First-principles data

According to B3LYP-D4/C-PCM, intermediate 1 in the scission of the Ge-O bond of GeO2 (cluster model Ge(OGeH3)(OH)2-OGeH3) by the HF2⁻ anion in an aqueous medium (3 further explicit waters, etchant at 1 mol/L, associative path; at this point: adduct) has a Ge-O distance (bond to the leaving group) of 1.883 Å, a Ge-F distance (new bond) of 1.892 Å and an angle between the new bond and the bond to the leaving group of 178 degrees. According to B3LYP-D4/C-PCM, the second intermediate in the aqueous cleavage of the Ge-O bond of Ge(OH)3-OSiH3 (a cluster model of SiGe's oxide) by HF (1 further explicit water, etchant at 1 mol/L, associative path; at this point: adduct) has a Ge-O distance (bond to the leaving group) of 2.027 Å, a Ge-F distance (new bond) of 1.840 Å and an angle between the new bond and the bond to the leaving group of 178 degrees.